DFT results

| crystal | symmetry | theory | result |
|---|---|---|---|
| TaCoIrCu | F-43m | DFT (r2SCAN) | mean spins by Hirshfeld partitioning (Co) 1.30 μB |
| NbCoRu | P63/mmc | DFT (r2SCAN) | mean spins by Hirshfeld partitioning (Co) 0.66 μB |
| CaY3Fe | Pm-3m, No. 221 | DFT (r2SCAN) | mean spins by Hirshfeld partitioning (Fe) 1.33 μB |
| Hf3FeZn2 | Cmmm, No. 65 | DFT (r2SCAN) | mean spins by Hirshfeld partitioning (Fe) 1.56 μB |